Ta5SbAs3 [Cm]
functional: PBEsol
density of states within about 0.4 eV of the Fermi level: 0.358 states/eV per atom
energy of mixing from Ta5As4 and Ta5Sb4 in the I4/m structure: -2.019 meV/atom

Pd6GeSi2 [P31m]
functional: PBE
density of states within about 0.4 eV of the Fermi level: 0.214 states/eV per atom

Zr2TiNiSi4 [Pm], Ga substituting for Si (10-fold site), 25% Ga
functional: WC
density of states within about 0.4 eV of the Fermi level: 0.548 states/eV per atom

LaScIr4 [F-43m], neutral Sc vacancy, 24-atom supercell
functional: PBEsol
density of states within about 0.4 eV of the Fermi level: 0.767 states/eV per atom

beta-MoB2, neutral B vacancy (site 1 of 2), 24-atom supercell
functional: PBEsol
density of states within about 0.4 eV of the Fermi level: 0.354 states/eV per atom

Ga6N5P [P3m1]
functional: LDA
density of states within about 0.4 eV of the Fermi level: 0.047 states/eV per atom

Zr5C2N3 [R-3m], Hf substituting for Zr (next to 6 N), 20% Hf
functional: PBE
density of states within about 0.4 eV of the Fermi level: 0.249 states/eV per atom

GeSe2 [P-3m1], neutral Se vacancy, 27-atom supercell
functional: PBE
density of states within about 0.4 eV of the Fermi level: 0.276 states/eV per atom

MgCuPI [Pmm2], Te-for-P substitution, 25% Te-doped
functional: LAK
remark: doubtful
density of states within about 0.4 eV of the Fermi level: 0.233 states/eV per atom

VRu2IrO8 [Pm]
functional: r2SCAN
density of states within about 0.4 eV of the Fermi level: 0.517 states/eV per atom
spin polarisation near the Fermi level: 19.54 %
largest spin moment on one atom: 0.887 μB

NbWSe4 [P-6m2]
functional: PBEsol
density of states within about 0.4 eV of the Fermi level: 0.392 states/eV per atom

pyrite-type PtSb2
functional: r2SCAN
density of states within about 0.4 eV of the Fermi level: 0.154 states/eV per atom

LaY3Al8 [P-4m2], neutral La-on-Y antisite defect (next to 12 Al, 2 La and 2 Y), 24-atom supercell
functional: MS2
density of states within about 0.4 eV of the Fermi level: 0.491 states/eV per atom

TaNbCo4 [F-43m], Mo-for-Ta substitution, 1 of 4 replaced
functional: PBEsol
density of states within about 0.4 eV of the Fermi level: 1.489 states/eV per atom
spin polarisation near the Fermi level: -4.61 %

Re3N [Amm2], Nb-for-Re substitution (12-fold site), 1-in-24 doping, with +3% equibiaxial strain parallel to (11-20)
functional: PBEsol
density of states within about 0.4 eV of the Fermi level: 0.489 states/eV per atom

Ta2WMoAl12 [Pmmm]
functional: PBEsol
remark: doubtful
density of states within about 0.4 eV of the Fermi level: 0.375 states/eV per atom